Formula	Space group	Method	Result
Nb<sub>2</sub>CoNi<sub>3</sub>Si<sub>4</sub>	No. 21	DFT (PBEsol)	density 7.013 g/cm³; ⟨d<sub>NN</sub>⟩ 2.329 Å; length of lattice vector a 5.051 Å; lattice parameter b 9.902 Å; cell length c 5.048 Å; average distance from Ni to its 4 nearest neighbors 2.227 Å
CaIr<sub>2</sub>Ge<sub>2</sub>	No. 139	MS-PBEl	mean density of states in a window of roughly ±0.2 eV centred on E<sub>F</sub> 0.269 states/eV per atom